Computed values

formula, system, theory, remark, result
cubic boron arsenide, "P substituting for B (P(B)), charge +2", r2SCAN, -, P off-site displacement Δr 0.01 Å
Ge-H bond scission by HF in Ge(GeH3)2F-H (a Ge model cluster) in water, "3 further explicit waters, etchant at 1 mol/L, associative path", PBE0-D3(BJ)/SMD//B3LYP-D4, "this method missed its lab check; in ωB97M-V/SMD it lies below a neighboring minimum, so is no barrier from that side", "first transition-state Gibbs energy referenced to infinitely separated reactants (germanium–fluorine bond formation and 2 hydrogen transfers, 25 °C) 42.6 kJ mol⁻¹"
H adsorbed on Al/Rh-terminated RhAl(110), "1.3 H atoms/nm², most stable site", BEEF-vdW on rescaled rev-vdW-DF2 geometries, the same calculation in rev-vdW-DF2 missed its lab check on pure metals, E_ads(H) vs. ½ H2(g) (exothermic if < 0) -0.25 eV
cubic zinc-blende Ga0.75Sc0.25N with 2.08% of the cations substituted by Lu, "stress-free, one quasi-random Ga35Sc12LuN48 cell", HSE06 on r2SCAN+rVV10 geometries, not checked against measurements, energy relative to the wurtzite phase 62.0 meV per formula unit
"magnesium- and hafnium-codoped wurtzite AlN, with 8.33% and 8.33% of cation sites occupied, respectively", "(0001) film at -1% biaxial strain, one quasi-random Al40Mg4Hf4N48 cell", r2SCAN+rVV10, -, density ρ 4.125 g/cm3; effective polar phonon frequency (⊥ c) 657 cm^-1; effective IR-active phonon frequency for E ∥ c 566 cm^-1
first intermediate in the aqueous cleavage of the Si-N bond of Si(NHSiH3)(OSiH3)(OH)-NHSiH3 (a cluster model of silicon oxynitride) by HF with H3O⁺, "3 further explicit waters, etchant at 1 mol/L, its parts already together, associative path; at this point: adduct", B3LYP-D4/C-PCM, -, Si-N bond distance (bond to the leaving group) 2.005 Å; new-bond length d(Si–F) 1.710 Å; new bond–leaving group bond angle 179 degrees
gas-phase dissociative ionization e⁻ + ZnEt(CF3) → ZnEt + CF3⁺ + 2 e⁻, -, B2GP-PLYP-D3(BJ)//ωB97X-D3(BJ), not checked against measurements, thermochemical reaction threshold ΔE(0 K) 12.16 eV
interstitial H in amorphous InGaZnO4, "charge 0, with H bonded to Zn at 1.75 Å, and 2.52 Å from the nearest O", r2SCAN, a learned potential made the glass, net charge on H by Bader partitioning -0.10 e